Calculations on antipolar orthorhombic (Pbca) ZrO2 with La on 6.25% of the cation sites and Nb on 6.25% of the cation sites (clamped to the polar phase's (001) plane at 0% biaxial strain, in its own lowest orientation, one quasi-random Zr28La2Nb2O64 cell) with r2SCAN+rVV10 yield a mean atomic charge of La from Bader analysis of 2.15 e, a mean atomic charge of Zr from Bader analysis of 2.69 e, a mean atomic charge of Nb from Bader analysis of 2.88 e and a mean atomic charge of O from Bader analysis of -1.33 e.